Simulation summary

| crystal | space group | case | theory | remark | relaxation volume in charge state +2 with the Fermi level at the valence band maximum [Å^3] | defect relaxation volume in charge state +2 at E<sub>F</sub> = E<sub>CBM</sub> [Å^3] |
|---|---|---|---|---|---|---|
| monoclinic ZrO<sub>2</sub> | P2<sub>1</sub>/c | Al–C defect pair (Al<sub>Zr</sub>–C<sub>O</sub>), lowest-energy structure taken separately for each charge | DD-r2SCAN | not checked against measurements | 0.1 | 0.7 |